Computed values

Crystal & Symmetry & Method & Result \\
\hline
H3B3O6 & Pnma & r²SCAN+rVV10 & electrons per atom (filled shells, H 1s) 0.4; band centre from the valence band top (filled shells, H 1s) -6.15 eV; electrons per atom (filled shells, B 2p) 1.1; band centre from the valence band top (filled shells, B 2p) -4.31 eV; electrons per atom (filled shells, O 2p) 4.9; band centre from the valence band top (filled shells, O 2p) -2.80 eV \\
gadolinium niobium oxide Gd$_3$NbO$_7$ & Pc & DFT-r2SCAN & electrons per atom (filled shells, O 2p) 4.9; band centre from the valence band top (filled shells, O 2p) -2.22 eV \\
sodium thallium fluoride NaTl$_3$F$_6$ & Fm-3m & DFT-r2SCAN & electrons per atom (filled shells, Tl 6s) 1.4; band centre from the valence band top (filled shells, Tl 6s) -2.07 eV; electrons per atom (filled shells, Tl 6p) 0.5; band centre from the valence band top (filled shells, Tl 6p) -2.60 eV; electrons per atom (filled shells, F 2p) 5.6; band centre from the valence band top (filled shells, F 2p) -1.80 eV \\
yttrium scandium tin carbide Y$_2$Sc$_2$Sn$_2$C & I4/mmm & DFT-r2SCAN & electrons per atom (filled shells, Sn 5p) 3.4; band centre from the Fermi level (filled shells, Sn 5p) -2.15 eV; electrons per atom (filled shells, C 2p) 3.4; band centre from the Fermi level (filled shells, C 2p) -2.67 eV \\
ZrZn16 & Cmcm & DFT-r2SCAN & electrons per atom (filled shells, Zr 4d) 4.3; band centre from the Fermi level (filled shells, Zr 4d) -2.03 eV; electrons per atom (filled shells, Zn 3d) 10; band centre from the Fermi level (filled shells, Zn 3d) -7.79 eV \\
intermetallic U$_3$Ni$_3$Sn$_4$ & I-43d & DFT-r2SCAN & electrons per atom (filled shells, U 6d) 3.0; band centre from the Fermi level (filled shells, U 6d) -2.59 eV; electrons per atom (filled shells, U 5f) 2.9; band centre from the Fermi level (filled shells, U 5f) -0.72 eV; electrons per atom (filled shells, Ni 3d) 8.8; band centre from the Fermi level (filled shells, Ni 3d) -2.02 eV \\
yttrium ruthenium germanide Y$_4$Ru$_7$Ge$_6$ & Im-3m & DFT-r2SCAN & electrons per atom (filled shells, Ge 4p) 2.8; band centre from the Fermi level (filled shells, Ge 4p) -2.96 eV \\
InS$_4$Sb & Imma & DFT-r2SCAN & electrons per atom (filled shells, S 3p) 4.5; band centre from the valence band top (filled shells, S 3p) -2.24 eV \\
AsCr$_2$N & Pmmn & DFT-r2SCAN & electrons per atom (filled shells, Cr 3d) 4.7; band centre from the Fermi level (filled shells, Cr 3d) -3.11 eV; electrons per atom (filled shells, As 4s) 1.6; band centre from the Fermi level (filled shells, As 4s) -12.04 eV; electrons per atom (filled shells, As 4p) 3.7; band centre from the Fermi level (filled shells, As 4p) -3.97 eV \\
ZnGa4Al7 & P-3m1 & DFT-r2SCAN & electrons per atom (filled shells, Al 3p) 2.1; band centre from the Fermi level (filled shells, Al 3p) -4.67 eV \\
sodium lanthanum silver selenide NaLa$_2$AgSe$_4$ & P2/m & r²SCAN+rVV10 & electrons per atom (filled shells, Ag 4d) 9.9; band centre from the valence band top (filled shells, Ag 4d) -2.86 eV; electrons per atom (filled shells, La 5d) 1.8; electrons per atom (filled shells, La 4f) 0.2; band centre from the valence band top (filled shells, La 4f) -1.18 eV; electrons per atom (filled shells, Se 4p) 4.8 \\
ClI$_4$Tl$_5$ & I4 & r²SCAN+rVV10 & electrons per atom (filled shells, Tl 6s) 2.0; band centre from the valence band top (filled shells, Tl 6s) -4.11 eV; electrons per atom (filled shells, Tl 6p) 0.9; electrons per atom (filled shells, I 5p) 5.2; band centre from the valence band top (filled shells, I 5p) -1.61 eV; electrons per atom (filled shells, Cl 3p) 5.4 \\
strontium silver neptunium bromide SrAg$_2$NpBr$_8$ & P-1 & r²SCAN+U & electrons per atom (filled shells, Ag 4d) 9.9; band centre from the valence band top (filled shells, Ag 4d) -1.99 eV; electrons per atom (filled shells, Np 6d) 2.2; electrons per atom (filled shells, Np 5f) 3.8; band centre from the valence band top (filled shells, Np 5f) -1.79 eV; electrons per atom (filled shells, Br 4p) 5.4 \\
BrI$_2$La$_2$N & C2/m & r²SCAN+rVV10 & electrons per atom (filled shells, La 5d) 1.7; band centre from the valence band top (filled shells, La 5d) -2.09 eV; electrons per atom (filled shells, La 4f) 0.2; band centre from the valence band top (filled shells, La 4f) -0.91 eV; electrons per atom (filled shells, N 2p) 3.9; band centre from the valence band top (filled shells, N 2p) -0.78 eV \\
rubidium chromium protactinium oxide RbCr$_2$PaO$_8$ & C2/m & DFT-r2SCAN & electrons per atom (filled shells, Rb 4p) 6.0; band centre from the valence band top (filled shells, Rb 4p) -10.60 eV; electrons per atom (filled shells, Cr 3d) 3.9; band centre from the valence band top (filled shells, Cr 3d) -5.07 eV; electrons per atom (filled shells, Pa 6d) 1.6; band centre from the valence band top (filled shells, Pa 6d) -5.16 eV \\
intermetallic ScIrGa & P-62m & DFT-r2SCAN & electrons per atom (filled shells, Sc 3d) 1.8; band centre from the Fermi level (filled shells, Sc 3d) -2.58 eV; electrons per atom (filled shells, Ir 5d) 8.1; band centre from the Fermi level (filled shells, Ir 5d) -2.83 eV; electrons per atom (filled shells, Ga 4s) 1.2; band centre from the Fermi level (filled shells, Ga 4s) -6.98 eV \\
sodium lithium rhenium oxide Na$_4$LiReO$_6$ & C2/m & DFT-r2SCAN & electrons per atom (filled shells, Re 5d) 3.8; band centre from the valence band top (filled shells, Re 5d) -4.60 eV; electrons per atom (filled shells, O 2p) 5.0; band centre from the valence band top (filled shells, O 2p) -1.80 eV \\
C28H30O2S2 & P-1 & r²SCAN+rVV10 & electrons per atom (filled shells, C 2p) 2.8; band centre from the valence band top (filled shells, C 2p) -5.44 eV; electrons per atom (filled shells, H 1s) 0.7; band centre from the valence band top (filled shells, H 1s) -5.65 eV; electrons per atom (filled shells, O 2p) 4.5; band centre from the valence band top (filled shells, O 2p) -4.48 eV \\
Ni2SbAs3 & Pm & DFT-r2SCAN & electrons per atom (filled shells, As 4s) 1.8; band centre from the Fermi level (filled shells, As 4s) -11.18 eV; electrons per atom (filled shells, As 4p) 3.5; band centre from the Fermi level (filled shells, As 4p) -3.67 eV \\
intermetallic Ca$_2$GaSn$_4$ & I4/mmm & DFT-r2SCAN & electrons per atom (filled shells, Sn 5p) 2.9; band centre from the Fermi level (filled shells, Sn 5p) -2.47 eV \\
rubidium actinium plutonium oxide Rb$_3$Ac$_3$PuO$_8$ & R-3m & r²SCAN+U & electrons per atom (filled shells, Rb 4p) 5.9; band centre from the valence band top (filled shells, Rb 4p) -11.05 eV; electrons per atom (filled shells, Ac 6d) 1.1; band centre from the valence band top (filled shells, Ac 6d) -2.56 eV; electrons per atom (filled shells, Ac 5f) 0.4; band centre from the valence band top (filled shells, Ac 5f) -1.99 eV \\
LuVO4 & Cmcm & DFT-r2SCAN & electrons per atom (filled shells, Lu 5d) 1.1; band centre from the valence band top (filled shells, Lu 5d) -2.69 eV; electrons per atom (filled shells, Lu 4f) 14; band centre from the valence band top (filled shells, Lu 4f) -1.59 eV; electrons per atom (filled shells, V 3d) 2.9; band centre from the valence band top (filled shells, V 3d) -3.00 eV \\
Li3ZnGa & P21/m & DFT-r2SCAN & electrons per atom (filled shells, Zn 3d) 10; band centre from the Fermi level (filled shells, Zn 3d) -7.32 eV; electrons per atom (filled shells, Ga 4s) 1.3; band centre from the Fermi level (filled shells, Ga 4s) -6.31 eV; electrons per atom (filled shells, Ga 4p) 3.1; band centre from the Fermi level (filled shells, Ga 4p) -2.31 eV \\
yttrium silver tin telluride YAgSnTe$_3$ & P2$_1$/m & r²SCAN+rVV10 & electrons per atom (filled shells, Te 5s) 1.8; band centre from the valence band top (filled shells, Te 5s) -10.92 eV; electrons per atom (filled shells, Te 5p) 4.5; band centre from the valence band top (filled shells, Te 5p) -2.27 eV \\